Computed values

1. V-Al compound V2Al3 (space group P4132), (0 0 1)-oriented surface, 6.6 Å thick: r2SCAN surface energy per unit area 1.82 J m⁻²
2. Yb3Ag2HgGe3 (space group Amm2): r2SCAN calculated band gap 0.00 eV
3. Hf2ZrS4Se2, neutral Zr monovacancy in a sheet, supercell size: 36 atoms: N12-SX (remark: doubtful: a hybrid seldom loses a moment, so this one has probably kept a false state from its start) calculated widest gap in the density of states around E_F 1.233 eV, net magnetic moment of the simulation cell (spin only) 0.000 Bohr magnetons, highest spin magnetic moment among all atomic sites 0.241 Bohr magnetons
4. magnesium nitride Mg3N2 (space group P63/mmc), (10-10)-oriented surface, 9.0 Å thick: LDA E_vac − E_CBM 3.27 eV
5. hafnium tungsten oxide HfW2O8 (space group P-3m1), isolated sheet, number of layers: 1: HISS E_vac − E_CBM 4.69 eV
6. CaFe2SiP (space group I4mm), neutral antisite Si on the Fe sublattice, supercell size: 25 atoms: LDA density of states within about 0.4 eV of the Fermi energy 0.733 states/eV per atom
7. Sc-Cu-In compound Sc2Cu2In (space group P4/mbm), (1 0 0)-oriented surface, 7.1 Å thick: LDA work function Φ 3.74 eV
8. HfZrTiNi4As2P2 (space group Pm): HSE06 calculated band gap 0.00 eV
9. scandium lead zirconium oxide Sc2PbZrO6 (space group R3), Mg-on-Sc substitution (site 2 of 2), sublattice concentration 1/8: HSE06 (remark: doubtful) net magnetic moment of the simulation cell (spin only) 0.000 Bohr magnetons, highest spin magnetic moment among all atomic sites 0.000 Bohr magnetons
10. YRhAuAg (space group Pmmm), Hg substituting for Au, 1 in 8: mTASK (remark: doubtful) density of states within about 0.4 eV of the Fermi energy 0.265 states/eV per atom
11. ScCoCuSn (space group F-43m), neutral Sn-on-Sc antisite, 32-atom cell: PBEsol+DMFT largest lasting magnetic moment of any d shell in the paramagnetic regime 0.408 Bohr magnetons, largest instantaneous d-electron local moment 1.413 Bohr magnetons
12. ordered Al0.75Ga0.25P0.75Sb0.25 (space group Amm2): r2SCAN incompressibility 79 GPa
13. Co-Ni-Cu compound CoNiCu2 (space group R3m), (11-20)-oriented surface, 7.4 Å thick: PBEsol surface energy per unit area 2.36 J m⁻²
14. ordered W0.5Mo0.5C (space group Imm2), S-on-C substitution (next to 4 Mo and 2 W), sublattice concentration 1/16: r2SCAN density of states within about 0.4 eV of the Fermi energy 0.165 states/eV per atom
15. cadmium gallium hafnium oxide Cd3Ga2HfO8 (space group Cm): HSE12 calculated widest gap in the density of states around E_F 3.184 eV, calculated E_LUMO − E_HOMO 3.184 eV
16. titanium tantalum niobium carbide TiTa2NbC4 (space group P4/mmm), neutral antisite Ti on the Ta sublattice, vs. pure elements, 32 atoms/cell: HSE06 (remark: doubtful: it includes the strain energy of another functional's geometry) defect formation enthalpy ΔH_f -0.58 eV
17. ordered GaP0.375As0.25Sb0.375 (space group P3m1): GAM calculated E_LUMO − E_HOMO 0.000 eV
18. YBiMo2N6 (space group C2/c): PET-MAD-S 1.6 (machine-learned potential) S-wave velocity of the polycrystalline material 2.421 km s⁻¹, Θ_D (elastic) 322.0 K
19. strontium bismuth telluride Sr4BiTe3 (space group Pm-3m), I-on-Te substitution, sublattice concentration 1/12: HSE06 substitution energy -1.07 eV
20. lanthanum bismuth antimonide LaBi2Sb2 (space group Cmcm), (0 0 1)-oriented surface, 4.7 Å thick: LDA density of states within about 0.2 eV of the Fermi energy 0.425 states/eV per atom
21. magnesium scandium titanium sulfide Mg2ScTi3S8 (space group R-3m), N-on-S substitution (next to 1 Mg and 3 Ti), sublattice concentration 1/16: r2SCAN length of lattice vector a 7.175 Å, unit-cell parameter c 18.12 Å, ⟨d_NN⟩ (dopant site, 4-fold coordination) 2.055 Å, change in average atomic volume -3.372 %
22. Y2MnSeS3 (space group R-3m): PBEsol highest spin magnetic moment among all atomic sites 4.219 Bohr magnetons, energy relative to the composition-weighted average of Y2MnS4 and Y2MnSe4 in their Fd-3m forms 3.075 meV/atom
23. barium palladium germanide BaPd6Ge4 (space group P-6m2), neutral Ge monovacancy (10-fold site), vs. pure elements, 33 atoms/cell: PET-OMat-S (machine-learned potential) defect formation enthalpy ΔH_f 1.08 eV
24. calcium lanthanum selenide Ca4LaSe5 (space group I4/mmm), (1 1 0)-oriented surface, 8.9 Å thick: HSE06 density of states within about 0.2 eV of the Fermi energy 0.144 states/eV per atom
25. radium yttrium osmium oxide Ra2YOsO6 (space group Fm-3m), N-on-O substitution, sublattice concentration 1/18: HSE06 (remark: not the ground state) calculated E_LUMO − E_HOMO 0.686 eV, net magnetic moment of the simulation cell (spin only) 6 Bohr magnetons, highest spin magnetic moment among all atomic sites 2.176 Bohr magnetons
26. Mn5Al (space group Cmmm), (100) surface, 3.9 Å film: r2SCAN calculated band gap 0.00 eV
27. Ga2Al2NP3 (space group Cm): PET-OMAD-S+D3(BJ) (machine-learned potential) lowest q = 0 optical phonon frequency ν_opt (minus sign if imaginary) 77.36 cm-1
28. Sr3LaTa2Fe2O12 (space group P1), F-on-O substitution (site 3 of 12), 4.17% F doping: r2SCAN length of lattice vector a 5.676 Å, b lattice parameter 5.668 Å, unit-cell parameter c 7.958 Å, ⟨d_NN⟩ (dopant site, 2-fold coordination) 2.169 Å, change in average atomic volume 1.034 %
29. YSeF (space group P63/mmc): HSE06 calculated widest gap in the density of states around E_F 2.694 eV, calculated E_LUMO − E_HOMO 2.694 eV
30. manganese germanide Mn3Ge (space group P63/mmc), (0001)-oriented surface, 8.2 Å thick: PBEsol average nearest-neighbor distance ⟨d_NN⟩ 2.462 Å, distance between the top and bottom atomic planes of the slab 6.502 Å, minimum interatomic distance 2.438 Å
31. Rh5Ni4 (space group I4/mmm), (101) surface, 6.6 Å film: PBEsol surface energy per unit area 2.55 J m⁻²
32. scandium silver germanide Sc3Ag4Ge2 (space group P31m), neutral Ag monovacancy (9-fold site), supercell size: 27 atoms: HSEsol density of states within about 0.4 eV of the Fermi energy 0.399 states/eV per atom